Computed values

According to BEEF-vdW, with its ensemble's spread, B2 LaMg [Pm-3m] has a ΔE<sub>f</sub> of -0.1 eV/atom. Experiment gives it a formation enthalpy of -24.3 kJ/mol, or -0.126 eV/atom (298 K). According to PBE0, I<sub>5</sub>Nb [P-1] (geometry optimized at the r²SCAN+rVV10 level) has a calculated energy band gap of 1.9 eV. As measured, I5Nb (phase not stated) has a band gap of 1.0 eV. At the AM05 level, C15 Al<sub>2</sub>Sc shows a ΔE<sub>f</sub> of -0.5 eV/atom. In the lab, it shows a formation enthalpy of -0.4892 eV/atom (reaction calorimetry). At the B3LYP level, kalininite (Cr<sub>2</sub>S<sub>4</sub>Zn) shows a calculated minimum vertical gap between the valence and conduction bands of 2.17 eV.